chalcopyrite silver aluminum selenide (I-42d, No. 122), substitutional Sr on the Ag site by r2SCAN with HSE06 band edges -> transition level above valence band (+1/0) 2.27 eV, transition level below conduction band (+1/0) 0.03 eV
rhombohedral barium hexafluoroplumbate (R-3, No. 148), interstitial H by DD-RSH-CAM -> transition level above valence band (+1/-1) 6.52 eV, transition level below conduction band (+1/-1) 1.95 eV
monoclinic MgN5O2P3Sr (P21/c, No. 14), substitutional C on the O site, site multiplicity 4, Wyckoff letter e, coordinates 0.21 0.09 0.13 by r2SCAN with HSE06 band edges -> transition level above valence band (+2/+1) 1.14 eV, transition level below conduction band (+2/+1) 4.48 eV, transition level above valence band (-1/-2) 3.48 eV, transition level below conduction band (-1/-2) 2.14 eV
theta-alumina, substitutional Si on the Al site paired with a missing Al atom by r²SCAN (remark: the host may rearrange around Si_Al–v_Al(+1); the host may rearrange around Si_Al–v_Al(0)) -> transition level above valence band (+1/0) 0.01 eV
monoclinic Cu2HfTe3 (C2/m, No. 12), substitutional Al on the Hf site by HSE06 -> transition level above valence band (0/-1) 0.02 eV, transition level below conduction band (0/-1) 0.53 eV
hexagonal AgCaP (P-62m, No. 189), substitutional C on the P site, site 1a: 0 0 0 by HSE06 -> transition level above valence band (0/-1) 0.02 eV, transition level below conduction band (0/-1) 0.13 eV
BaGeTeO6 (P-6c2), F on O's site by HSE06 -> transition level above valence band (+1/0) 3.68 eV, transition level below conduction band (+1/0) 1.27 eV, transition level above valence band (0/-1) 3.70 eV, transition level below conduction band (0/-1) 1.25 eV
monoclinic GeSSe (P21/c, No. 14), interstitial S by r2SCAN+rVV10 with HSE06 band edges -> transition level above valence band (+1/0) 0.37 eV, transition level below conduction band (+1/0) 2.24 eV